Formula, System, Theory, Remark, Energy change on moving the solute from a substitutional site in bulk RhAl to the segregation site [eV]
Mg substituting for Rh at the Σ3 (112)[1-10] symmetric tilt grain boundary in RhAl with the CsCl structure, "substituted for the most compressed Rh atom, one solute atom per 0.87 nm² of grain boundary", DFT (r2SCAN), not checked against measurements, -0.20